[HSE06//r²SCAN+rVV10] (010) surface of β-Ga₂O₃, hydroxylated with 5.8 terminal and 5.8 bridging OH groups per nm², following replacement of 11.6 of these groups per nm² with bromine atoms, removal of one surface atom as GaBr3(g), 1.37 nm² surface cell (remark: not checked against measurements; a rebuilt layer, which a real surface needn't reach; an upper bound): lowest-energy removal cost among the sites examined, any ligands taken off the surface = 0.25 eV
[r²SCAN+rVV10] α-SiO₂(0001) (quartz, bare siloxane termination + 7.0 adsorbed HF per nm²), removal of one surface atom as SiF4(g), 1.44 nm² surface cell (remark: not checked against measurements; a rebuilt layer, which a real surface needn't reach; an upper bound): lowest-energy removal cost among the sites examined, any ligands taken off the surface = 2.38 eV
[r²SCAN+rVV10] initially clean Cu(111) after adsorption of 9.1 Cl atoms per nm², removal of one surface atom as CuCl2(g), 0.66 nm² surface cell (remark: not checked against measurements; an upper bound): lowest-energy removal cost among the sites examined, any ligands taken off the surface = 2.30 eV
[HSE06//r²SCAN+rVV10] 4H-SiC(0001), with one H on each top Si atom, after adsorbing 8.1 H per nm², removal of one surface atom as CH4(g), 0.98 nm² cell (remark: not checked against measurements; a rebuilt layer, which a real surface needn't reach; an upper bound; on the hexagonally stacked one of this polytype's two terraces): lowest-energy removal cost among the sites examined, any ligands taken off the surface = 2.92 eV
[HSE06//r²SCAN+rVV10] Si(111), with one H on each top Si atom, after replacing 0.9 H per nm² by F, removal of one surface atom as SiF(g), 1.15 nm² cell (remark: not checked against measurements; an upper bound): lowest-energy removal cost among the sites examined, any ligands taken off the surface = 6.26 eV
[HSE06//r²SCAN+rVV10] initially bare rutile TiO₂(110) surface at HF coverage of 7.8 nm⁻², removal of one surface atom as H2O(g), 1.15 nm² surface cell (remark: not checked against measurements; a rebuilt layer, which a real surface needn't reach; an upper bound; sensitive to the slab's thickness): lowest-energy removal cost among the sites examined, any ligands taken off the surface = 0.58 eV
[rev-vdW-DF2//r²SCAN+rVV10] amorphous Al₂O₃ with 5.4 oxygen atoms per nm² of its clean surface exchanged for chlorine at 2 Cl per O, removal of one surface atom as AlCl3(g), 1.11 nm² surface cell (remark: not checked against measurements; a rebuilt layer, which a real surface needn't reach; an upper bound; one patch of a glass that a learned potential made): lowest-energy removal cost among the sites examined, any ligands taken off the surface = 1.26 eV
[rev-vdW-DF2//r²SCAN+rVV10] initially clean Mo(110) after adsorption of 10.7 F atoms per nm², removal of one surface atom as MoF6(g), 0.84 nm² surface cell (remark: not checked against measurements; an upper bound): lowest-energy removal cost among the sites examined, any ligands taken off the surface = 6.87 eV
[rev-vdW-DF2//r²SCAN+rVV10] O-precovered Ru(0001) (θ_O = 0.25 ML, hcp hollows, 2×2) with Cl adsorbed at 4.0 atoms/nm², removal of one surface atom as RuO2Cl2(g), 1.01 nm² surface cell (remark: not checked against measurements; a rebuilt layer, which a real surface needn't reach; an upper bound): lowest-energy removal cost among the sites examined, any ligands taken off the surface = 8.48 eV
[rev-vdW-DF2//r²SCAN+rVV10] initially clean Al(110) after adsorption of 17.8 Cl atoms per nm², removal of one surface atom as AlCl3(g), 0.90 nm² surface cell (remark: not checked against measurements; a rebuilt layer, which a real surface needn't reach; an upper bound): lowest-energy removal cost among the sites examined, any ligands taken off the surface = 0.88 eV
[r²SCAN+rVV10] clean GaAs(110) surface after uptake of 13.3 Cl atoms/nm², removal of one surface atom as AsCl3(g), 1.35 nm² surface cell (remark: not checked against measurements; a rebuilt layer, which a real surface needn't reach; an upper bound): lowest-energy removal cost among the sites examined, any ligands taken off the surface = 2.02 eV
[RPBE//r²SCAN+rVV10] initially bare Si0.5Ge0.5(100), with buckled dimers (p(2×2)), after adsorbing 16.3 F per nm², removal of one surface atom as GeF4(g), 1.23 nm² surface cell (remark: not checked against measurements; a rebuilt layer, which a real surface needn't reach; an upper bound; one random arrangement of the alloy): lowest-energy removal cost among the sites examined, any ligands taken off the surface = 3.51 eV
[rev-vdW-DF2//r²SCAN+rVV10] hydroxylated monoclinic ZrO₂ (1̄11) surface with 4.5 bridging OH/nm², after uptake of 0.8 HF/nm², removal of one surface atom as H2O(g), 1.33 nm² surface cell (remark: not checked against measurements; a rebuilt layer, which a real surface needn't reach; an upper bound): lowest-energy removal cost among the sites examined, any ligands taken off the surface = 1.09 eV
[RPBE//r²SCAN+rVV10] initially bare β-Si3N4(10-10), after replacing 6.0 N per nm² by 3 F each, removal of one surface atom as SiF4(g), 1.32 nm² cell (remark: not checked against measurements; a rebuilt layer, which a real surface needn't reach; an upper bound): lowest-energy removal cost among the sites examined, any ligands taken off the surface = 2.23 eV
[RPBE//r²SCAN+rVV10] initially clean Pd(111) after adsorption of 22.9 H atoms per nm², removal of one surface atom as Pd(g), 0.79 nm² surface cell (remark: not checked against measurements; an upper bound; its electronic state is in doubt; r2SCAN+rVV10's magnetism here may be an artefact): lowest-energy removal cost among the sites examined, any ligands taken off the surface = 4.15 eV
[RPBE//r²SCAN+rVV10] initially bare InP(110), after adsorbing 1.4 Cl per nm², removal of one surface atom as InCl(g), 1.47 nm² cell (remark: not checked against measurements; an upper bound): lowest-energy removal cost among the sites examined, any ligands taken off the surface = 1.48 eV